Within r2SCAN+rVV10, the reaction Mo(CO)2(NO)* + H2 → MoH(CO)2(NO)* + H* (with that H on an atom that held the fragment) on methylated amorphous SiO2 (a model of SiOCH), with 2.8 Si-CH3 and 1.4 OH per nm², carrying the product of O-H* + Mo(MeCp)(CO)2(NO) → O-Mo(CO)2(NO)* + MeCpH (lateral cell area: 1.45 nm²) (remark: one patch of a glass that a learned potential made; the slab may have a lower form) is found to have a length of the new H-O bond in the product of 0.96 Å and a length of the new Mo-H bond in the product of 1.80 Å.
H2 adsorbed on a full inhibitor layer of CF3COOH (bound by CF3COOH → C2O2F3* + ½ H2; 6.3 per nm²) on clean (0001) facet of Ru (supercell area 1.57 nm², p_gas = 10 Pa) was studied in transition-state theory on r2SCAN+rVV10 (remark: this method missed its lab check on layers' densities and losses), where its log10 of the equilibrium fractional coverage by the intact molecule, ignoring reactions (250 °C) equals -4.9.
Within r2SCAN+rVV10, the reaction Hf(NO3)4 → Hf(NO3)3* + NO3* at a full inhibitor layer of acetic acid (bound by AcOH + OH* → C2H3O2* + H2O; 6.7 per nm²), less one molecule per cell, on a-HfO2 slab with 6.7 surface OH per nm² (lateral cell area: 1.19 nm²) (remark: an unconfirmed saddle; one patch of a glass that a learned potential made) is found to have a reacting Hf-O distance at the transition state (shortest of 5) of 2.31 Å and a reacting Hf-O distance at the transition state (longest of 5) of 3.11 Å.
Within transition-state theory on rev-vdW-DF2//r2SCAN+rVV10, tetrakis(dimethylamido)hafnium adsorbed on a full inhibitor layer of butylphosphonic acid (bound by BuPO3H2 + OH* → PC4H10O3* + H2O; 1.4 per nm²) on amorphous WO3 with 4.1 OH per nm² (a model of tungsten's native oxide) (1.46 nm² cell) (remark: not checked against measurements; one patch of a glass that a learned potential made; with estimated vibrations) is found to have a log10 of the rate constant of molecular desorption in s⁻¹ (150 °C) of 10.9.
Within transition-state theory on optB88-vdW//r2SCAN+rVV10, the reaction C12H28NSi* → CH3* + C11H25NSi* at a full inhibitor layer of (dimethylamino)dimethyl(octyl)silane (bound by SiMe2(nOct)(NMe2) → SiC12H28N* + ½ H2; 1.1 per nm²) on bare TiN(100) slab (lateral cell area: 1.78 nm²) (remark: r2SCAN+rVV10 missed its lab check on layers' densities and losses; a higher saddle may lie on the way; faster ways of decomposing weren't searched; the product can fall back, so it assumes a further step that takes 1 s; the products may lie far above their lowest places; the saddle may be that of another motion; with estimated vibrations) is found to have a log10 of the net rate per site in s⁻¹, ignoring competing reactions (150 °C) of -21.7, a log10 of the net rate per site in s⁻¹, ignoring competing reactions (250 °C) of -17.7, a log10 of the net rate per site in s⁻¹, ignoring competing reactions (350 °C) of -14.9 and a log10 of the net rate per site in s⁻¹, ignoring competing reactions (450 °C) of -12.9.
Within ωB97M-V//r2SCAN+rVV10, the reaction O-H* + MoO2(acac)2 → O-MoO2(acac)* + Hacac (MoO2(acac)2 = bis(acetylacetonato)dioxomolybdenum) at a full inhibitor layer of bis(dimethylamino)dimethylsilane (bound by SiMe2(NMe2)2 + H* → SiC4H12N* + C2H7N; 1.8 per nm²), less one molecule per cell, on a-Al2O3 slab with 7.2 surface OH per nm² (lateral cell area: 1.11 nm²) (remark: not checked against measurements; one patch of a glass that a learned potential made; the slab has a lower form) is found to have a reaction energy (from the separated reactants to the adsorbed products) of -1.65 eV and a reaction energy (from the separated reactants to the separated products) of -0.74 eV.
AlCl3 adsorbed on a full inhibitor layer of butanethiol (bound by BuSH → C4H9S* + ½ H2; 6.1 per nm²), less one molecule per cell, on bare W(110) (1.48 nm² cell, gas at 10 Pa) was studied in transition-state theory on rev-vdW-DF2//r2SCAN+rVV10 (remark: not checked against measurements; it binds more strongly between the inhibitors; the reference layer relaxed to a lower form; with estimated vibrations), where its log10 of the equilibrium fractional coverage by the intact molecule, ignoring reactions (250 °C) equals -8.9.
Within rev-vdW-DF2//r2SCAN+rVV10, the reaction Si(NCO)4 → Si(NCO)3* + NCO* at a full inhibitor layer of butanethiol (bound by BuSH → C4H9S* + ½ H2; 5.9 per nm²) on clean (110) facet of Mo (lateral cell area: 1.54 nm²) (remark: not checked against measurements; the inhibitors move aside, over an unknown barrier; the top may be a constrained point on the way into the layer) is found to have a transition-state energy (relative to the separated reactants) of 3.03 eV and a shift of the transition-state energy by the inhibitor (inhibited less uninhibited surface, each at its best site) of 6.77 eV.